Calculated properties

Formula; Case; Functional; Remark; Result
AlN(10-10), with one F on each top Al and one H on each top N; "etch step *Al + *NH2 + HCl(g) → *Al-Cl + NH3(g) (HCl turning NH2 into NH3; once the site has reacted with 1 HCl), 0.93 nm² cell"; r2SCAN+rVV10; "not checked against measurements; includes the relief of any strain from the step before"; "reaction energy (from the separated reactants to the separated products) -0.61 eV; reaction energy (from the separated reactants to the adsorbed products, before desorption) -0.53 eV"
reaction Ta(CH3C(CH2)(CH3)N)* → Ta* + CH3C(CH2)(CH3)N* on Si-terminated TaSi2(10-12) precovered with 15.7 Si per nm²; supercell area of 1.53 nm²; r2SCAN+rVV10//rev-vdW-DF2; "this method puts whole depositions too far uphill; the surface itself rearranges; the layer rearranges into a lower form than its reference; an adsorbed state may be short-lived; the layer has a lower arrangement that the search missed; the layer is metastable"; reaction energy (each species adsorbed separately) 0.51 eV
SiH2Cl2* → SiH2Cl* + Cl* on Si-terminated C54-TiSi2(111) with preadsorbed CH3CH(CH3)O at 4.4 nm⁻²; supercell area of 1.36 nm²; optB88-vdW//rev-vdW-DF2; "not checked against measurements; the surface itself rearranges; the layer rearranges into a lower form than its reference; an adsorbed state may be short-lived; the layer rearranges into a higher form than its reference, and a lower one may exist; the layer has a lower arrangement that the search missed; the search may have missed a lower arrangement of the layer"; reaction energy (each species adsorbed separately) 0.67 eV
the reaction CH2C(CH)CH2* → CH2C(C)CH2* + H* on Al/Ru-terminated RuAl(110); -; r2SCAN+rVV10//rev-vdW-DF2; "not checked against measurements; the slab's lower magnetic state isn't used"; reaction energy (each species adsorbed separately) -0.12 eV